BaAuCmSe3 in No. 63 by r2SCAN+rVV10 => formation enthalpy -1.70 eV atom⁻¹